Simulation summary

Within DFT-HSE06, the Vac_{Cl} (q = 0) defect (site 1 of 2) in rhombohedral Na2PbCdCl6 (space group R3, no. 146) (30-site supercell, all Δμ = 0 relative to the elemental phases) (remark: doubtful: it includes the strain energy of another functional's geometry) is found to have an E_form of 3.36 eV.
The Al_{Si} defect (site 2 of 3) in rhombohedral Si7CGe6 (space group R3, no. 146) (1-in-14 replacement) was studied in SevenNet-l3i5 (machine-learned potential), where its substitution energy E_sub equals -0.26 eV.
Mn substituting for Si in Mg2SiO4 (space group Fd-3m) (1 in 8) was studied in PBEsol+SOC, where its total spin moment per cell equals 2.998 μ_B, its maximum atom-resolved spin moment equals 2.568 μ_B and its maximum magnitude of the site-projected orbital moment equals 0.181 μ_B.
Within SevenNet-0 (machine-learned potential), the Ge_{Si} (q = 0) defect (site 5 of 10) in trigonal SnGeSi10 (space group P3m1, no. 156) (48-site supercell, all Δμ = 0 relative to the elemental phases) is found to have an E_form of -0.05 eV.
The P_{S} defect in a sheet of NbS2H (1-in-18 replacement) was studied in PET-OMat-S (machine-learned potential), where its substitution energy E_sub equals 1.81 eV.
Within DFT-PBEsol, the (11-20) surface of NaLuPo2 (space group R-3m) (6.6 Å film) is found to have a computed Eg^dir of 0.571 eV.
Within DFT-HSE06, a monoclinic Co2Ge3O8(100) slab (space group C2/m, no. 12) (slab thickness = 4.8 Å) is found to have a net spin moment of 0.46 μB/atom.
Within DFT-PBEsol, trigonal Pt7Au2 (space group P-31m, no. 162) is found to have an elastic modulus C33 of 365.8 GPa, an elastic modulus C44 of 45.66 GPa, an isotropic Poisson ratio (VRH) of 0.392, an aggregate compressional wave velocity VP of 4.029 km/s, a polycrystalline transverse sound velocity of 1.696 km/s and a Debye temperature ΘD from the average sound velocity of 229.4 K.
Rb3TcO4 (space group I-42m) was studied in SG4, where its mean atomic volume equals 21.1 Å³ per atom.
Within DFT-PBEsol, the (100) surface of ZrNb2C2 (space group Immm) (9.7 Å film) is found to have a surface energy γ of 3.38 J m-2.
Within HISS, a hexagonal SrAgBi(11-20) slab (space group P63mc, no. 186) (slab thickness = 9.8 Å) is found to have an E_vac − E_CBM of 3.28 eV.
tetragonal WMo2Cr (space group P4mm, no. 99) was studied in DFT-HSE06, where its electronic density of states near the Fermi level (within about 0.2 eV) equals 0.324 states/eV per atom and its average electron speed at the Fermi level equals 4.589 10⁵ m/s.